Relaxed structures from a DFT study of PtSi (Pnma); MnP-type structure, axes b < a < c, in tension along [001]

They can include metastable forms, forms that only their symmetry keeps from distorting, and reference structures, such as a clean host or a free molecule. Many lattices were held, and may come from another functional.

The crystal (PtSi), relaxed in r2SCAN with its tensile strain held at 1% and its other strains free:
{"group": "Pnma", "cell": {"a": 5.6, "b": 3.594, "c": 6.011}, "sites": [["Pt", "4c", 0.0071, 0.25, 0.8058], ["Si", "4c", 0.1786, 0.75, 0.5814]]}

The crystal (PtSi), relaxed in r2SCAN with its tensile strain held at 2.5% and its other strains free:
{"group": "Pnma", "cell": {"a": 5.581, "b": 3.571, "c": 6.1}, "sites": [["Pt", "4c", 0.0074, 0.75, 0.8054], ["Si", "4c", 0.1796, 0.25, 0.5797]]}

The crystal (PtSi), relaxed in r2SCAN with its tensile strain held at 5% and its other strains free:
{"group": "Pnma", "cell": {"a": 5.549, "b": 3.537, "c": 6.249}, "sites": [["Pt", "4c", 0.008, 0.75, 0.8046], ["Si", "4c", 0.1816, 0.25, 0.5775]]}

The crystal (PtSi), relaxed in r2SCAN with its tensile strain held at 7.5% and its other strains free:
{"group": "Pnma", "cell": {"a": 5.515, "b": 3.506, "c": 6.398}, "sites": [["Pt", "4c", 0.0089, 0.75, 0.804], ["Si", "4c", 0.1839, 0.25, 0.5758]]}

The crystal (PtSi), relaxed in r2SCAN with its tensile strain held at 10% and its other strains free:
{"group": "Pnma", "cell": {"a": 5.481, "b": 3.475, "c": 6.547}, "sites": [["Pt", "4c", 0.0103, 0.75, 0.8029], ["Si", "4c", 0.1869, 0.25, 0.5746]]}

The crystal (PtSi), relaxed in r2SCAN with its tensile strain held at 13.13% and its other strains free:
{"group": "Pnma", "cell": {"a": 5.421, "b": 3.447, "c": 6.733}, "sites": [["Pt", "4c", 0.0089, 0.25, 0.796], ["Si", "4c", 0.1937, 0.75, 0.5712]]}

The crystal (PtSi), relaxed in r2SCAN with its tensile strain held at 12.5% and its other strains free:
{"group": "Pnma", "cell": {"a": 5.434, "b": 3.451, "c": 6.696}, "sites": [["Pt", "4c", 0.0096, 0.75, 0.7981], ["Si", "4c", 0.192, 0.25, 0.5722]]}

The crystal (PtSi), relaxed in r2SCAN with its tensile strain held at 11.25% and its other strains free:
{"group": "Pnma", "cell": {"a": 5.458, "b": 3.462, "c": 6.621}, "sites": [["Pt", "4c", 0.0098, 0.25, 0.8006], ["Si", "4c", 0.1893, 0.75, 0.5733]]}

The crystal (PtSi), relaxed in PBEsol with its tensile strain held at 1% and its other strains free:
{"group": "Pnma", "cell": {"a": 5.568, "b": 3.591, "c": 5.98}, "sites": [["Pt", "4c", 0.0027, 0.75, 0.1924], ["Si", "4c", 0.1785, 0.25, 0.4169]]}

The crystal (PtSi), relaxed in PBEsol with its tensile strain held at 2.5% and its other strains free:
{"group": "Pnma", "cell": {"a": 5.552, "b": 3.566, "c": 6.069}, "sites": [["Pt", "4c", 0.0031, 0.75, 0.8072], ["Si", "4c", 0.1792, 0.25, 0.5812]]}

The crystal (PtSi), relaxed in PBEsol with its tensile strain held at 5% and its other strains free:
{"group": "Pnma", "cell": {"a": 5.523, "b": 3.527, "c": 6.217}, "sites": [["Pt", "4c", 0.0039, 0.75, 0.6934], ["Si", "4c", 0.1807, 0.25, 0.9215]]}

The crystal (PtSi), relaxed in PBEsol with its tensile strain held at 7.5% and its other strains free:
{"group": "Pnma", "cell": {"a": 5.491, "b": 3.493, "c": 6.365}, "sites": [["Pt", "4c", 0.0051, 0.75, 0.8061], ["Si", "4c", 0.1826, 0.25, 0.5764]]}

The crystal (PtSi), relaxed in PBEsol with its tensile strain held at 10% and its other strains free:
{"group": "Pnma", "cell": {"a": 5.46, "b": 3.458, "c": 6.513}, "sites": [["Pt", "4c", 0.0063, 0.75, 0.3052], ["Si", "4c", 0.1849, 0.25, 0.0747]]}

The crystal (PtSi), relaxed in PBEsol with its tensile strain held at 12.5% and its other strains free:
{"group": "Pnma", "cell": {"a": 5.425, "b": 3.422, "c": 6.661}, "sites": [["Pt", "4c", 0.0076, 0.75, 0.3035], ["Si", "4c", 0.1876, 0.25, 0.0727]]}

The crystal (PtSi), relaxed in PBEsol with its tensile strain held at 15% and its other strains free:
{"group": "Pnma", "cell": {"a": 5.371, "b": 3.404, "c": 6.809}, "sites": [["Pt", "4c", 0.0054, 0.75, 0.7946], ["Si", "4c", 0.1956, 0.25, 0.5686]]}

The crystal (PtSi), relaxed in PBEsol with its tensile strain held at 14.37% and its other strains free:
{"group": "Pnma", "cell": {"a": 5.388, "b": 3.405, "c": 6.771}, "sites": [["Pt", "4c", 0.0065, 0.75, 0.7014], ["Si", "4c", 0.192, 0.25, 0.93]]}

The crystal (PtSi), relaxed in PBEsol with its tensile strain held at 13.75% and its other strains free:
{"group": "Pnma", "cell": {"a": 5.4, "b": 3.411, "c": 6.735}, "sites": [["Pt", "4c", 0.0067, 0.75, 0.8005], ["Si", "4c", 0.1905, 0.25, 0.5709]]}

The crystal (PtSi), relaxed in RPBE with its tensile strain held at 1% and its other strains free:
{"group": "Pnma", "cell": {"a": 5.674, "b": 3.628, "c": 6.082}, "sites": [["Pt", "4c", 0.0071, 0.75, 0.8055], ["Si", "4c", 0.1791, 0.25, 0.5815]]}

The crystal (PtSi), relaxed in RPBE with its tensile strain held at 2.5% and its other strains free:
{"group": "Pnma", "cell": {"a": 5.656, "b": 3.604, "c": 6.172}, "sites": [["Pt", "4c", 0.0075, 0.75, 0.8051], ["Si", "4c", 0.18, 0.25, 0.5798]]}

The crystal (PtSi), relaxed in RPBE with its tensile strain held at 5% and its other strains free:
{"group": "Pnma", "cell": {"a": 5.625, "b": 3.567, "c": 6.323}, "sites": [["Pt", "4c", 0.0082, 0.75, 0.8043], ["Si", "4c", 0.1818, 0.25, 0.5774]]}

The crystal (PtSi), relaxed in RPBE with its tensile strain held at 7.5% and its other strains free:
{"group": "Pnma", "cell": {"a": 5.596, "b": 3.532, "c": 6.473}, "sites": [["Pt", "4c", 0.0092, 0.75, 0.8035], ["Si", "4c", 0.1842, 0.25, 0.5756]]}

The crystal (PtSi), relaxed in RPBE with its tensile strain held at 10% and its other strains free:
{"group": "Pnma", "cell": {"a": 5.559, "b": 3.501, "c": 6.624}, "sites": [["Pt", "4c", 0.0106, 0.75, 0.8026], ["Si", "4c", 0.187, 0.25, 0.5743]]}

The crystal (PtSi), relaxed in RPBE with its tensile strain held at 12.5% and its other strains free:
{"group": "Pnma", "cell": {"a": 5.518, "b": 3.472, "c": 6.774}, "sites": [["Pt", "4c", 0.0122, 0.75, 0.8014], ["Si", "4c", 0.1901, 0.25, 0.573]]}

The crystal (PtSi), relaxed in RPBE with its tensile strain held at 15% and its other strains free:
{"group": "Pnma", "cell": {"a": 5.333, "b": 3.572, "c": 6.925}, "sites": [["Pt", "4c", 0, 0.25, 0.2504], ["Si", "4c", 0.2496, 0.75, 0.0665]]}

The crystal (PtSi), relaxed in RPBE with its tensile strain held at 14.37% and its other strains free:
{"group": "Pnma", "cell": {"a": 5.482, "b": 3.45, "c": 6.887}, "sites": [["Pt", "4c", 0.0103, 0.75, 0.7966], ["Si", "4c", 0.1942, 0.25, 0.5702]]}

The crystal (PtSi), relaxed in RPBE with its tensile strain held at 13.75% and its other strains free:
{"group": "Pnma", "cell": {"a": 5.494, "b": 3.458, "c": 6.849}, "sites": [["Pt", "4c", 0.011, 0.75, 0.7983], ["Si", "4c", 0.1931, 0.25, 0.5713]]}
